Computed values

Q: What does r2SCANh give for Cu$_{16}$ZnGa$_{6}$SnB$_{8}$S$_{32}$ (P$\bar{4}$)?
A: The density is 4.32 g/cm³.

Task: estimate the r2SCAN+rVV10 result for NaHg$_{2}$GaTe$_{4}$ (I$\bar{4}$2m).
Answer: density 6.10 g/cm³, energy above competing phases 30 meV/atom and cohesive energy 2.35 eV/atom

Task: estimate the r2SCAN+rVV10 result for In4N3 (P-4m2).
Answer: density 6.98 g/cm³, energy above competing phases 53 meV/atom, cohesive energy 3.64 eV/atom and states at Fermi level 0.08 per eV per atom

Task: estimate the r2SCAN+rVV10 result for Sb$_{2}$TeSe$_{5}$ (Cmcm).
Answer: density 5.01 g/cm³, energy above competing phases 125 meV/atom, cohesive energy 2.76 eV/atom and states at Fermi level 0.16 per eV per atom

Q: What does r2SCAN meta-GGA give for DyRuSi$_{2}$ (Immm)?
A: The density is 7.55 g/cm³, the energy above competing phases is 138 meV/atom and the states at Fermi level is 0.51 per eV per atom.

Q: What does r2SCAN meta-GGA give for ScZr$_{2}$SnN$_{2}$ (P6$_{3}$/mmc)?
A: The density is 6.82 g/cm³, the energy above competing phases is 79 meV/atom, the cohesive energy is 6.23 eV/atom and the states at Fermi level is 0.45 per eV per atom.

Task: estimate the r2SCAN+rVV10 result for Pb2Ta2O7 (Cmmm).
Answer: density 10.49 g/cm³ and cohesive energy 6.26 eV/atom

Task: estimate the r2SCAN meta-GGA result for MgPtO2(OH)2 (P42/m).
Answer: density 5.69 g/cm³, energy above competing phases 62 meV/atom and cohesive energy 4.31 eV/atom